We ran PBE on the (110) surface of Co in Fm-3m (9.8 Å film) (remark: doubtful) and found that its mean nearest-neighbour (NN) spacing is 2.361 angstrom, its distance between the top and bottom atomic planes of the slab is 8.308 angstrom and its minimum interatomic distance is 2.332 angstrom.
We ran revPBE on a neutral vacant Si site (site 2 of 5) in SnSi5C6 in P3m1 (36-atom cell) (remark: doubtful: the moment doesn't fit the electron count, so bands are partly filled on this k-mesh) and found that its total magnetization of the cell is 0.703 Bohr magnetons and its maximum site-projected spin moment is 0.318 Bohr magnetons.
We ran r²SCAN on HfSnO4 in P-4m2 and found that its length of lattice vector a is 3.560 angstrom and its unit cell dimension c is 5.324 angstrom.
We ran PBE+D3(BJ) on an isolated sheet of Pd3P2S8 (palladium thiophosphate) in P-3m1 (3 layers) and found that its theoretical lowest direct bandgap is 1.659 eV.
We ran PBE on a neutral Se-on-S antisite (site 3 of 5) in a sheet of Sn3TiS7Se (36-atom cell, from the pure elements) and found that its E_form is 0.1 eV.
When a substitutional Fe impurity at the Ru site in RuIr in R-3m (1 in 16) is calculated with PBEsol, the length of lattice vector a is 2.678 angstrom, the unit cell dimension c is 13.18 angstrom, the mean distance between the dopant and its 12 nearest neighbours is 2.672 angstrom and the change in cell volume per atom is -0.443 %.
When ordered Zn0.8Cd0.2S0.6Se0.4 in Cm is calculated with revPBE+D3(BJ) (remark: doubtful: it includes the strain energy of another functional's geometry), the E_f is -0.8 eV per atom.
We ran r²SCAN on a (100) slab of CaBGeP (about 8 Å thick (on the ordered crystal's own axes), with Pb for the outermost Ge) and found that its electron work function is 3.7 eV.